Simulation summary

We ran r2SCAN on BaZr(BO3)2 (R-3c) and found that its net spin moment is 0.00 Bohr magnetons per atom.

When a (001)-oriented ordered Cs0.25K0.75Li3SiO4 surface (I4/m, no. 87) is calculated with r2SCAN, the surface energy is 0.64 J m-2.

We ran r2SCAN on an isolated Ru solute atom in ordered W0.875Mo0.125 (Im-3m, no. 229) and found that its Ru solution energy E_sol is 0.84 eV, its solution energy of Ru referenced to its chemical potential at saturation is 0.91 eV and its Ru solute misfit volume ΔV is -2.0 Å³.

We ran r2SCAN+rVV10 on Li2HgSnSe4 (Pc, no. 7) and found that its bulk modulus is 34 GPa.

We ran r2SCAN on Sr2Rh3 (Cmce, no. 64) and found that its average volume per atom is 22.4 Å3/atom.

We ran r2SCAN on N at an interstitial site in Zr3O (R-3c, no. 167) and found that its N binding energy (one added atom) is 3.59 eV, its change in cell volume induced by one extra nitrogen atom is 1.7 Å³ and its change in the cell's net magnetic moment due to a single nitrogen interstitial is 0.00 μ_B.

We ran G₀W₀@r2SCAN (with r2SCAN's spin-orbit coupling added) on HgSiF6 (R-3) and found that its theoretical min. direct gap (G0W0, incl. SOC) is 7.41 eV and its theoretical minimum direct gap minus fundamental gap from G0W0 with spin-orbit coupling is 0.28 eV.

We ran r2SCAN on Th2Al (I4/mcm, no. 140) and found that its E_f is -0.26 eV per atom.